First-principles data

Q: What does r2SCAN give for Ba2MgPt4Ga3 (P-4m2, tetragonal)?
A: The Ga 4p electron count per atom (filled states) is 2.3 and the Ga 4p-band center vs. EF (occupied states) is -3.25 eV.

Q: What does r2SCAN+rVV10 give for SnGe5Te7 (Cmc2_1, orthorhombic)?
A: The Te 5s electron count per atom (filled states) is 1.8, the Te 5s-band center vs. EF (occupied states) is -11.16 eV, the Te 5p electron count per atom (filled states) is 4.1 and the Te 5p-band center vs. EF (occupied states) is -2.78 eV.

Task: estimate the r2SCAN result for NaAlP2O7 (P21/c).
Answer: Al 3p electron count per atom (filled states) 0.8, occupied Al 3p band center relative to the valence band maximum -5.52 eV, P 3p electron count per atom (filled states) 1.1, occupied P 3p band center relative to the valence band maximum -5.50 eV, O 2p electron count per atom (filled states) 5.1 and occupied O 2p band center relative to the valence band maximum -3.04 eV

Q: What does r2SCAN give for Ti6Ir5Ga (C2/m, monoclinic)?
A: The Ti 3d electron count per atom (filled states) is 2.9, the Ti 3d-band center vs. EF (occupied states) is -2.47 eV, the Ir 5d electron count per atom (filled states) is 7.9, the Ir 5d-band center vs. EF (occupied states) is -3.50 eV, the Ga 4s electron count per atom (filled states) is 1.2 and the Ga 4s-band center vs. EF (occupied states) is -7.40 eV.

Q: What does r2SCAN give for Nb12RuSn3 (Pmmm, orthorhombic)?
A: The Sn 5p electron count per atom (filled states) is 2.8 and the Sn 5p-band center vs. EF (occupied states) is -3.37 eV.

Task: estimate the r2SCAN result for Ba3ScIr2O9 (P-3m1, trigonal).
Answer: O 2p electron count per atom (filled states) 5.0 and O 2p-band center vs. EF (occupied states) -3.86 eV

Task: estimate the r2SCAN result for C14 NbCo2.
Answer: Nb 4d electron count per atom (filled states) 4.4, Nb 4d-band center vs. EF (occupied states) -2.22 eV, Co 3d electron count per atom (filled states) 7.7 and Co 3d-band center vs. EF (occupied states) -2.78 eV

Q: What does r2SCAN give for Ba5Ca7 (Pmm2, orthorhombic)?
A: The Ba 5p electron count per atom (filled states) is 6.0 and the Ba 5p-band center vs. EF (occupied states) is -14.45 eV.

Q: What does r2SCAN+U give for Ti2O3 (Immm)?
A: The Ti 3d electron count per atom (filled states) is 2.1, the occupied Ti 3d band center relative to the valence band maximum is -3.87 eV, the O 2p electron count per atom (filled states) is 5.0 and the occupied O 2p band center relative to the valence band maximum is -5.43 eV.

Task: estimate the r2SCAN result for BaPd12B6 (R-3m, rhombohedral).
Answer: Ba 5p electron count per atom (filled states) 6.0, Ba 5p-band center vs. EF (occupied states) -13.55 eV, Pd 4d electron count per atom (filled states) 9.2, Pd 4d-band center vs. EF (occupied states) -3.65 eV, B 2p electron count per atom (filled states) 2.3 and B 2p-band center vs. EF (occupied states) -4.44 eV

Task: estimate the r2SCAN+rVV10 result for TlCaLaBr6 (P-31c, trigonal).
Answer: Br 4p electron count per atom (filled states) 5.5 and occupied Br 4p band center relative to the valence band maximum -1.69 eV

Task: estimate the r2SCAN result for La7RuPt4 (Cm, monoclinic).
Answer: Pt 5d electron count per atom (filled states) 8.9 and Pt 5d-band center vs. EF (occupied states) -3.61 eV